One Ne atom in SiO2 (amorphous) (at one cell's bottleneck, in a ring of 6 Si and 6 O atoms, centred 2.3 Å from the nearest atom of the undisturbed glass, closest contact Ne to O 2.51 Å) was studied in transition-state theory on r²SCAN+rVV10 (remark: not checked against measurements; a learned potential made the glass; uncertain by an order of magnitude or more), where its cell-specific log10 permeability (mol/(m s Pa), dilute gas, T = 25 °C) equals -18.3, its cell-specific log10 permeability (mol/(m s Pa), dilute gas, T = 200 °C) equals -16.7, its cell-specific log10 permeability (mol/(m s Pa), dilute gas, T = 400 °C) equals -15.8 and its cell-specific log10 permeability (mol/(m s Pa), dilute gas, T = 900 °C) equals -14.9.

One Xe atom in bridged organosilica glass (SiCOH) with 25% CH2 and 75% O bridges (simulated as Si32C16O48H32) was studied in transition-state theory on r²SCAN on r²SCAN+rVV10 geometries (remark: not checked against measurements; the glass is a bond-switching model; uncertain by an order of magnitude or more; a real film may be far more permeable), where its base-10 logarithm of the dilute-gas permeability P in mol/(m s Pa) at 200 °C, median across 5 cells equals -33.6 and its base-10 logarithm of the dilute-gas permeability P in mol/(m s Pa) at 400 °C, median across 5 cells equals -27.8.

One NH3 molecule in low-k organosilicate glass (SiCOH) with a 1:1 CH3:Si ratio (Si22C22O33H66 supercell) was studied in transition-state theory on rev-vdW-DF2 on r²SCAN+rVV10 geometries (remark: not checked against measurements; the glass is a bond-switching model; uncertain by an order of magnitude or more; a real film may be far more permeable; in some cells what the saddle joins is unconfirmed, or the barrier is only a lower bound for its path, or a lower path may be missing, or one of the path's saddles is unconfirmed, so the barrier may be too low, or the top is approximate, as no saddle converged, or the gas only turns or shifts at the saddle), where its base-10 logarithm of the dilute-gas permeability P in mol/(m s Pa) at 25 °C, median across 5 cells equals -17.0, its base-10 logarithm of the dilute-gas permeability P in mol/(m s Pa) at 200 °C, median across 5 cells equals -16.2 and its base-10 logarithm of the dilute-gas permeability P in mol/(m s Pa) at 400 °C, median across 5 cells equals -15.7.

Within transition-state theory on r²SCAN+rVV10, one H2 molecule in amorphous SiBCN with 8% H (modelled as Si28B24N54C8H10) (at one cell's bottleneck, in a ring of 8 Si, 3 B and 11 N atoms, centred 1.91 Å from the nearest atom of the undisturbed glass, closest contact H to H 1.86 Å) (remark: not checked against measurements; the glass is a bond-switching model; for the intact gas, which may also react with the glass; uncertain by an order of magnitude or more; a real film may be far more permeable) is found to have a cell-specific log10 permeability (mol/(m s Pa), dilute gas, T = 25 °C) of -20.2, a cell-specific log10 permeability (mol/(m s Pa), dilute gas, T = 200 °C) of -17.7 and a cell-specific log10 permeability (mol/(m s Pa), dilute gas, T = 400 °C) of -16.3.

One NH3 molecule in amorphous SiCN:H with a hydrogen content of 39 at.% (simulation cell Si36N22C28H54) (at one cell's bottleneck, in a ring of 12 Si, 5 C and 7 N atoms, centred 1.38 Å from the nearest atom of the undisturbed glass, closest contact H to H 1.83 Å) was studied in transition-state theory on r²SCAN+rVV10 (remark: not checked against measurements; the glass is a bond-switching model; a lower path may be missing; uncertain by an order of magnitude or more; a real film may be far more permeable), where its cell-specific log10 permeability (mol/(m s Pa), dilute gas, T = 200 °C) equals -29.5 and its cell-specific log10 permeability (mol/(m s Pa), dilute gas, T = 400 °C) equals -25.4.

Within transition-state theory on r²SCAN+rVV10, one triplet O2 molecule in hydrogen-free silicon oxycarbide glass with 9 atomic percent carbon (simulated as Si42C10O64) (at one cell's bottleneck, in a ring of 7 Si and 7 O atoms, centred 2.36 Å from the nearest atom of the undisturbed glass, closest contact O to O 2.48 Å) (remark: not checked against measurements; the glass is a bond-switching model; the search can miss sites where the gas takes an electron or reacts; uncertain by an order of magnitude or more; a real film may be far more permeable) is found to have a cell-specific log10 permeability (mol/(m s Pa), dilute gas, T = 25 °C) of -24.5, a cell-specific log10 permeability (mol/(m s Pa), dilute gas, T = 200 °C) of -21.1, a cell-specific log10 permeability (mol/(m s Pa), dilute gas, T = 400 °C) of -19.4 and a cell-specific log10 permeability (mol/(m s Pa), dilute gas, T = 900 °C) of -17.4.

Within transition-state theory on r²SCAN+rVV10, one HCl molecule in amorphous Si:H at 10 at.% H concentration (cell composition H12Si108) (at one cell's bottleneck, in a ring of 11 Si atoms, centred 1.25 Å from the nearest atom of the undisturbed glass, closest contact H to H 1.99 Å) (remark: not checked against measurements; a learned potential made the glass; for the intact gas, which may also react with the glass; uncertain by an order of magnitude or more; a real film may be far more permeable) is found to have a cell-specific log10 permeability (mol/(m s Pa), dilute gas, T = 25 °C) of -65.3, a cell-specific log10 permeability (mol/(m s Pa), dilute gas, T = 200 °C) of -46.9 and a cell-specific log10 permeability (mol/(m s Pa), dilute gas, T = 400 °C) of -37.6.

Within transition-state theory on r²SCAN on r²SCAN+rVV10 geometries, one He atom in organosilicate glass (SiCOH) with CH3/Si = 2/3 (Si27C18O45H54 model) (remark: not checked against measurements; the glass is a bond-switching model; uncertain by an order of magnitude or more; a real film may be far more permeable; in some cells the gas only turns or shifts at the saddle, or a lower path may be missing, or what the saddle joins is unconfirmed, or the barrier is only a lower bound for its path) is found to have a base-10 logarithm of the dilute-gas permeability P in mol/(m s Pa) at 25 °C, median across 5 cells of -14.9, a base-10 logarithm of the dilute-gas permeability P in mol/(m s Pa) at 200 °C, median across 5 cells of -14.0 and a base-10 logarithm of the dilute-gas permeability P in mol/(m s Pa) at 400 °C, median across 5 cells of -13.6.

Within transition-state theory on r²SCAN+rVV10, one He atom in a-SiOCN containing 11 at.% H (Si40O40N18C10H14 cell) (at one cell's bottleneck, in a ring of 9 Si, 6 N and 3 O atoms, centred 1.66 Å from the nearest atom of the undisturbed glass, closest contact He to H 1.85 Å) (remark: not checked against measurements; the glass is a bond-switching model; uncertain by an order of magnitude or more; a real film may be far more permeable) is found to have a cell-specific log10 permeability (mol/(m s Pa), dilute gas, T = 25 °C) of -17.2, a cell-specific log10 permeability (mol/(m s Pa), dilute gas, T = 200 °C) of -15.7 and a cell-specific log10 permeability (mol/(m s Pa), dilute gas, T = 400 °C) of -14.9.

One NO molecule in hydrogenated a-SiC containing 42 atom % H (Si40C44H60 supercell) (at one cell's bottleneck, centred 1.58 Å from the nearest atom of the undisturbed glass, closest contact N to H 1.41 Å) was studied in transition-state theory on r²SCAN+rVV10 (remark: not checked against measurements; the glass is a bond-switching model; the search can miss sites where the gas takes an electron or reacts; for the intact gas, which may also react with the glass; what the saddle joins is unconfirmed; the gas is partly an ion, which semilocal DFT favours; the top is approximate, as no saddle converged; uncertain by an order of magnitude or more; a real film may be far more permeable), where its cell-specific log10 permeability (mol/(m s Pa), dilute gas, T = 25 °C) equals -25.5, its cell-specific log10 permeability (mol/(m s Pa), dilute gas, T = 200 °C) equals -21.9 and its cell-specific log10 permeability (mol/(m s Pa), dilute gas, T = 400 °C) equals -20.0.

Within transition-state theory on r²SCAN+rVV10, one HF molecule in amorphous Si4O5N2 (at one cell's bottleneck, centred 1.86 Å from the nearest atom of the undisturbed glass, closest contact H to O 1.43 Å) (remark: not checked against measurements; a learned potential made the glass; may hold only below about 10^3 Pa; for the intact gas, which may also react with the glass; the gas reacts beyond the saddle; uncertain by an order of magnitude or more; a real film may be far more permeable) is found to have a cell-specific log10 permeability (mol/(m s Pa), dilute gas, T = 25 °C) of -19.6.

Within transition-state theory on r²SCAN+rVV10, one N2 molecule in Si2N2O (amorphous) (at one cell's bottleneck, in a ring of 6 Si, 5 N and 1 O atoms, centred 1.83 Å from the nearest atom of the undisturbed glass, closest contact N to N 2.33 Å) (remark: not checked against measurements; a learned potential made the glass; for the intact gas, which may also react with the glass; uncertain by an order of magnitude or more; a real film may be far more permeable) is found to have a cell-specific log10 permeability (mol/(m s Pa), dilute gas, T = 25 °C) of -82.1, a cell-specific log10 permeability (mol/(m s Pa), dilute gas, T = 200 °C) of -57.6, a cell-specific log10 permeability (mol/(m s Pa), dilute gas, T = 400 °C) of -45.1 and a cell-specific log10 permeability (mol/(m s Pa), dilute gas, T = 900 °C) of -32.4.

One triplet O2 molecule in fluorine-doped silicate glass (SiOF) with 7 at% F (Si36F8O68 supercell) (at one cell's bottleneck, in a ring of 8 Si and 8 O atoms, centred 2.46 Å from the nearest atom of the undisturbed glass, closest contact O to O 2.63 Å) was studied in transition-state theory on r²SCAN+rVV10 (remark: not checked against measurements; the glass is a bond-switching model; the search can miss sites where the gas takes an electron or reacts; the top is approximate, as no saddle converged; uncertain by an order of magnitude or more; a real film may be far more permeable), where its cell-specific log10 permeability (mol/(m s Pa), dilute gas, T = 25 °C) equals -17.0, its cell-specific log10 permeability (mol/(m s Pa), dilute gas, T = 200 °C) equals -16.2, its cell-specific log10 permeability (mol/(m s Pa), dilute gas, T = 400 °C) equals -15.6 and its cell-specific log10 permeability (mol/(m s Pa), dilute gas, T = 900 °C) equals -15.0.

Within transition-state theory on r²SCAN+rVV10, one Cl2 molecule in B- and P-doped silica glass with B:P:Si = 3:2:14 (simulated as Si28B6P4O75) (at one cell's bottleneck, in a ring of 7 Si, 3 B, 1 P and 11 O atoms, centred 1.73 Å from the nearest atom of the undisturbed glass, closest contact Cl to B 2.62 Å) (remark: not checked against measurements; the glass is a bond-switching model; bonds of the glass change; uncertain by an order of magnitude or more; a real film may be far more permeable) is found to have a cell-specific log10 permeability (mol/(m s Pa), dilute gas, T = 200 °C) of -33.2, a cell-specific log10 permeability (mol/(m s Pa), dilute gas, T = 400 °C) of -28.0 and a cell-specific log10 permeability (mol/(m s Pa), dilute gas, T = 900 °C) of -22.6.

One CH4 molecule in hydrogenated a-C containing 36 atom % H (C96H54 supercell) was studied in transition-state theory on r²SCAN on r²SCAN+rVV10 geometries (remark: not checked against measurements; the glass is a bond-switching model; uncertain by an order of magnitude or more; a real film may be far more permeable; in some cells a lower path may be missing), where its base-10 logarithm of the dilute-gas permeability P in mol/(m s Pa) at 25 °C, median across 5 cells equals -63.8, its base-10 logarithm of the dilute-gas permeability P in mol/(m s Pa) at 200 °C, median across 5 cells equals -45.9 and its base-10 logarithm of the dilute-gas permeability P in mol/(m s Pa) at 400 °C, median across 5 cells equals -36.7.

One NH3 molecule in amorphous silicon nitride with 20 at.% incorporated H (SiN:H, simulated as Si44N62H26) (at one cell's bottleneck, in a ring of 7 Si and 7 N atoms, centred 1.45 Å from the nearest atom of the undisturbed glass, closest contact H to H 1.67 Å) was studied in transition-state theory on r²SCAN+rVV10 (remark: not checked against measurements; the glass is a bond-switching model; bonds of the glass change; may hold only below about 10^0 Pa; for the intact gas, which may also react with the glass; a lower path may be missing; uncertain by an order of magnitude or more; a real film may be far more permeable), where its cell-specific log10 permeability (mol/(m s Pa), dilute gas, T = 25 °C) equals -61.6.

One CO2 molecule in amorphous Si36O75H6 cell representing SiO2 with one OH per six silicon atoms was studied in transition-state theory on r²SCAN+rVV10 (remark: not checked against measurements; the glass is a bond-switching model; may hold only below about 10^4 Pa; uncertain by an order of magnitude or more; a real film may be far more permeable; in some cells a lower path may be missing), where its base-10 logarithm of the dilute-gas permeability P in mol/(m s Pa) at 25 °C, median across 5 cells equals -24.1.

One He atom in PSG with a cation fraction P/(P + Si) of 1/9 (model Si32P4O74) (at one cell's bottleneck, in a ring of 9 Si, 1 P and 10 O atoms, centred 2.21 Å from the nearest atom of the undisturbed glass, closest contact He to O 2.41 Å) was studied in transition-state theory on r²SCAN+rVV10 (remark: not checked against measurements; the glass is a bond-switching model; uncertain by an order of magnitude or more; a real film may be far more permeable), where its cell-specific log10 permeability (mol/(m s Pa), dilute gas, T = 25 °C) equals -16.5, its cell-specific log10 permeability (mol/(m s Pa), dilute gas, T = 200 °C) equals -15.2, its cell-specific log10 permeability (mol/(m s Pa), dilute gas, T = 400 °C) equals -14.6 and its cell-specific log10 permeability (mol/(m s Pa), dilute gas, T = 900 °C) equals -13.9.

One Kr atom in HfSiO4 (amorphous) was studied in transition-state theory on rev-vdW-DF2 on r²SCAN+rVV10 geometries (remark: not checked against measurements; a learned potential made the glass; uncertain by an order of magnitude or more; a real film may be far more permeable; in some cells the top is approximate, as no saddle converged), where its base-10 logarithm of the dilute-gas permeability P in mol/(m s Pa) at 25 °C, median across 5 cells equals -61.3, its base-10 logarithm of the dilute-gas permeability P in mol/(m s Pa) at 200 °C, median across 5 cells equals -44.0, its base-10 logarithm of the dilute-gas permeability P in mol/(m s Pa) at 400 °C, median across 5 cells equals -35.2 and its base-10 logarithm of the dilute-gas permeability P in mol/(m s Pa) at 900 °C, median across 5 cells equals -26.2.